DFT results

With r2SCAN, we obtain for interstitial O near the interface of monoclinic ZrO2(001) on amorphous SiO2 (3.6 Å into the monoclinic ZrO2 from interface 1, bonded to 1 O + 3 Zr at charge +2, bonded to 3 Zr at charge -2) (remark: one site in one model; shallow levels aren't counted; includes a wider rearrangement of the stack; the defect moves or rebonds away from this site; its depth differs with its charge) a stable charge with the Fermi level at the VBM of monoclinic ZrO2 of 2 e and a stable charge with the Fermi level at the CBM of monoclinic ZrO2 of -2 e.